r2SCAN+rVV10 run on OH-terminated α-cristobalite SiO2(101) with 4.9 single Si-OH groups per nm², band of the C-C stretch of CH bonded to two C (mixed with the bend of CH bonded to two C; the highest in wavenumber of 4 such; 2 modes per cell) at the reacting site after the step O-H* + SiPh(OMe)3 → O-SiPh(OMe)2* + MeOH, 1.6 nm² per periodic cell (remark: not checked against measurements; the product may have lower forms) finished: infrared band strength per cell for out-of-plane polarisation = 3.2 km/mol
PBEsol run on otherwise H-covered Si(001)-2×1, band of the symmetric stretch of H bonded to B and Si (mixed with the antisymmetric stretch of H bonded to B and Si; one mode per cell) at the reacting site after the step B2H6(g) → BH3* + BH3(g) (at the two atoms of one dimer (bare Si and bare Si)), 2.4 nm² cell (remark: not checked against measurements; the product may have lower forms) finished: infrared band strength per cell for out-of-plane polarisation = 1.1 km/mol
rev-vdW-DF2 run on (0001) surface of β-Si3N4 bearing 6.0 NH2 and 6.0 NH per square nanometer, band of the symmetric N-H stretch of weakly hydrogen-bonded NH2 bonded to Si (5 modes per cell) at the reacting site before the step N-H* + Hf(NMe2)4 → N-Hf(NMe2)3* + HNMe2, 1.5 nm² per periodic cell (remark: not checked against measurements) finished: infrared band strength per cell for out-of-plane polarisation = 0.1 km/mol
rev-vdW-DF2 run on HfO2(-111) (monoclinic, hydroxylated, terminal OH 2.3/nm², bridging OH 2.3/nm²), band of the symmetric C-H stretch of CH2 bonded to C and S (one mode per cell) at the reacting site after the step OH* + EtSH → SEt* + H2O, 1.3 nm² per periodic cell (remark: not checked against measurements; the product may have lower forms) finished: infrared band strength per cell for out-of-plane polarisation = 2.8 km/mol